DFT results

formula  system  method  remark  result
a-InGaZnO (In:Ga:Zn = 2:1:3)  O atom (neighbours Ga at 1.86 Å (which has 4 O), Zn at 1.96 Å (4 O), Zn at 2.05 Å (4 O), In at 2.26 Å (6 O)), pristine, quenched model 3  DFT (r2SCAN)  not checked against measurements; a learned potential made the glass  initial-state ΔBE(O 1s) vs. the O mean in the defect-free film 0.58 eV
amorphous In-Ga-O with In:Ga = 2:1  O atom (bonded to 4 In; to 3 In without the defect; 1.92 Å from the defect) at an O vacancy (charge +2; the missing O was bonded to 4 In; nearest metals In at 2.3 Å, In at 2.4 Å, In at 2.5 Å, In at 2.8 Å and In at 3.0 Å)  DFT (r2SCAN)  not checked against measurements; a learned potential made the glass; without the cell's charged background, about 0.2 eV higher per unit of positive charge; with the core hole its sign may differ  initial-state ΔBE(O 1s) vs. the O mean in the defect-free film 0.72 eV; initial-state O 1s core-level shift (CLS) from the same atom's binding energy in the pristine structure 0.38 eV
amorphous In-Ga-Zn oxide (In:Ga:Zn = 1:4:1)  O atom (bonded to 2 Ga and 1 Zn; 3.42 Å from the defect) at an O vacancy holding two H (charge 0; as two H on metals; the missing O was bonded to 2 Ga and 1 Zn; nearest metals Ga at 1.8 Å, Ga at 2.4 Å, Zn at 2.6 Å, Ga at 3.0 Å and Ga at 3.6 Å)  DFT (r2SCAN)  not checked against measurements; a learned potential made the glass; includes a lasting rearrangement of the glass; with the core hole its sign may differ  initial-state ΔBE(O 1s) vs. the O mean in the defect-free film 0.29 eV; initial-state O 1s core-level shift (CLS) from the same atom's binding energy in the pristine structure -0.12 eV
amorphous Ga-Zn-O with Ga:Zn = 1:2  O atom (bonded to 4 Zn; 3.25 Å from the defect) at an O vacancy (charge +2; the missing O was bonded to 4 Zn; nearest metals Zn at 1.9 Å, Zn at 2.1 Å, Zn at 2.4 Å, Zn at 3.0 Å and Zn at 3.3 Å)  DFT (r2SCAN)  not checked against measurements; a learned potential made the glass; without the cell's charged background, about 0.2 eV higher per unit of positive charge; with the core hole its sign may differ  initial-state ΔBE(O 1s) vs. the O mean in the defect-free film 0.63 eV; initial-state O 1s core-level shift (CLS) from the same atom's binding energy in the pristine structure -0.18 eV
amorphous-phase In₂O₃  O atom (bonded to 4 In; 2.59 Å from the defect) at an O vacancy holding one H (charge +1; as H on metal; the missing O was bonded to 4 In; nearest metals In at 2.3 Å, In at 2.4 Å, In at 2.5 Å, In at 2.5 Å and In at 3.0 Å)  DFT (r2SCAN)  not checked against measurements; a learned potential made the glass; without the cell's charged background, about 0.2 eV higher per unit of positive charge; with the core hole its sign may differ  initial-state ΔBE(O 1s) vs. the O mean in the defect-free film 0.27 eV; initial-state O 1s core-level shift (CLS) from the same atom's binding energy in the pristine structure 0.29 eV
a-InGaZnO (In:Ga:Zn = 10:1:1)  O atom (bonded to 4 In; 3.37 Å from the defect) at an O vacancy holding two H (charge +2; as one H on metal and a hydroxyl; the missing O was bonded to 3 In and 1 Ga; nearest metals Ga at 1.8 Å, In at 2.2 Å, In at 2.5 Å, In at 2.8 Å and In at 3.6 Å)  DFT (r2SCAN)  not checked against measurements; a learned potential made the glass; includes a lasting rearrangement of the glass; without the cell's charged background, about 0.2 eV higher per unit of positive charge; with the core hole its sign may differ  initial-state ΔBE(O 1s) vs. the O mean in the defect-free film 0.17 eV; initial-state O 1s core-level shift (CLS) from the same atom's binding energy in the pristine structure 0.21 eV
a-InGaZnO (In:Ga:Zn = 4:1:1)  O atom (bonded to 1 In, 1 Ga and 1 Zn; to 1 In, 1 Ga and 2 Zn without the defect; 3.44 Å from the defect) at interstitial H (charge -1; as H on metal; nearest metals Zn at 1.6 Å, In at 2.4 Å, Ga at 2.9 Å, In at 3.0 Å and In at 3.0 Å)  DFT (r2SCAN)  not checked against measurements; a learned potential made the glass; usually not the lowest form at this charge; without the cell's charged background, about 0.2 eV higher per unit of positive charge; with the core hole its sign may differ  initial-state ΔBE(O 1s) vs. the O mean in the defect-free film -0.12 eV; initial-state O 1s core-level shift (CLS) from the same atom's binding energy in the pristine structure -0.11 eV
amorphous In-Ga-Zn oxide (In:Ga:Zn = 1:1:2)  O atom (bonded to 1 In and 3 Zn; 3.03 Å from the defect) at an O vacancy holding two H (charge 0; as two H on metals; the missing O was bonded to 1 In, 1 Ga and 2 Zn; nearest metals In at 2.1 Å, Zn at 2.1 Å, Zn at 2.1 Å, Ga at 2.5 Å and Zn at 3.4 Å)  DFT (r2SCAN)  not checked against measurements; a learned potential made the glass; with the core hole its sign may differ  initial-state ΔBE(O 1s) vs. the O mean in the defect-free film -0.27 eV; initial-state O 1s core-level shift (CLS) from the same atom's binding energy in the pristine structure 0.01 eV